Computed values

crystal, case, method, remark, result
"hydrogenated amorphous silicon carbonitride (a-SiCN:H, 39 at.% H, Si36N22C28H54 cell)", one triplet O2 molecule, PBE0-D3(BJ) on r²SCAN+rVV10 geometries, not checked against measurements; the glass is a bond-switching model; the search can miss sites where the gas takes an electron or reacts, "E_sol (most stable site, vs. free gas, < 0 if bound, median of 5 cells) -0.20 eV"
one Re adatom on free-standing monolayer 1H-MoS2 with a 21.8° pentagon/heptagon tilt grain boundary (Mo-Mo bonded), -, rev-vdW-DF2 on r²SCAN+rVV10 geometries, the same calculation in r2SCAN+rVV10 missed its lab check; the saddle is unconfirmed; a second code binds it more weakly, penetration transition-state energy vs. free atom -5.55 eV